With ωB97M-V/SMD//B3LYP-D4, we obtain for the aqueous cleavage of the Ge-O bond of Ge(OH)F2-OSiH3 (a cluster model of SiGe's oxide) by HCl (3 further explicit waters, etchant at 1 mol/L, its parts already together, associative path) (remark: this method missed its lab check) an electronic energy of INT3 (adduct) relative to the separated reactants of -71.6 kJ mol⁻¹, an electronic energy of the fourth saddle point (Ge–O dissociation step) relative to the separated-reactant asymptote of -48.2 kJ mol⁻¹ and an electronic energy ΔE of the product complex referenced to the free reactants of -66.1 kJ mol⁻¹.
Calculations on Si–O bond rupture on acid hydrolysis of Si(OH)₂F-OH with H₃O⁺ in aqueous medium (3 extra explicit H2O, [etchant] = 1 M, associative pathway) with ωB97M-V/SMD//B3LYP-D4 (remark: this method missed its lab check; probably too high, as the hydronium must stay beside the bond) yield an electronic energy of INT3 (adduct) relative to the separated reactants of -24.4 kJ mol⁻¹, an electronic energy of the fourth saddle point (Si–O dissociation step) relative to the separated-reactant asymptote of -14.0 kJ mol⁻¹ and an electronic energy ΔE of the product complex referenced to the free reactants of -42.8 kJ mol⁻¹.
With ωB97M-V/SMD//B3LYP-D4, we obtain for the aqueous-phase hydrolysis of the Si-O linkage by water in the Si(OSiH₃)(OH)₂-OH cluster representing SiO₂ (pure water, 3 explicit water molecules added, via the associative pathway) (remark: this method missed its lab check) an electronic energy of INT3 (adduct) relative to the separated reactants of -11.1 kJ mol⁻¹, an electronic energy of the fourth saddle point (Si–O dissociation step) relative to the separated-reactant asymptote of -3.2 kJ mol⁻¹ and an electronic energy ΔE of the product complex referenced to the free reactants of -39.3 kJ mol⁻¹.
Calculations on the aqueous-phase hydrolysis of the Si-O linkage by water in the Si(OH)F₂-OSiH₃ cluster representing SiO₂ (1 extra explicit H2O, pure water with no added etchant, stepwise via adduct) with ωB97M-V/SMD//B3LYP-D4 (remark: this method missed its lab check) yield an electronic energy of INT3 (adduct) relative to the separated reactants of -10.2 kJ mol⁻¹, an electronic energy of the fourth saddle point (Si–O dissociation step) relative to the separated-reactant asymptote of -4.7 kJ mol⁻¹ and an electronic energy ΔE of the product complex referenced to the free reactants of -24.7 kJ mol⁻¹.
With ωB97M-V/SMD//B3LYP-D4, we obtain for Ge-O bond breaking by HF(aq) in GeO₂ modeled as a Ge(OH)₃-OGe(OH)₃ cluster (with 1 more explicit water and 1 M etchant, adduct-forming associative path) (remark: this method missed its lab check) an electronic energy of INT3 (adduct) relative to the separated reactants of -45.0 kJ mol⁻¹, an electronic energy of the fourth saddle point (Ge–O dissociation step) relative to the separated-reactant asymptote of -38.8 kJ mol⁻¹ and an electronic energy ΔE of the product complex referenced to the free reactants of -60.0 kJ mol⁻¹.